Simulation summary

formula & symmetry & case & functional & remark & result \\
\hline
KGe2V3O9 & P63/mmc, no. 194 & - & r2SCAN+U & - & total magnetic moment per atom 0.00 μB per atom \\
Mg3As2O8 & P21/c, no. 14 & temperature: 300, mass of: Mg, mass: 51.7 & Boltzmann equation in PET-MAD, on a structure that the potential relaxed and DFT didn't, with Mg's mass set to 51.7 & - & average lattice thermal conductivity at 300 K from the Boltzmann transport equation (machine-learned potential, mass of one element changed) 5.05 W/m-K; phonon thermal conductivity κ_ph in the best heat-conducting direction at 300 K with the mass of one atomic species altered (Boltzmann transport, machine learning interatomic potential) 6.50 W/m-K; Boltzmann-transport lattice thermal conductivity κ_l along the poorest-conducting direction at 300 K from a machine-learned force field after mass substitution on one element 4.30 W/m-K; κ_L,max/κ_L,min at 300 K with the mass of one element altered (MLIP, BTE) 1.51; isotopically pure κ_lat at 300 K (orientational average, phonon BTE, machine-learned force field, mass substitution on one element) 5.10 W/m-K; mean relative phonon linewidth at 300 K (BTE, machine-learning potential, one element's mass changed) 1.65 % \\
SiTeS & P21/c, no. 14 & - & r2SCAN+rVV10 & without LO-TO splitting & highest phonon wavenumber at q = 0 (without LO–TO splitting) 568 cm⁻¹ \\
Sr5V3O12F(11-20) & P63/m, no. 176 & - & r2SCAN & - & surface energy per unit area 0.80 J m-2 \\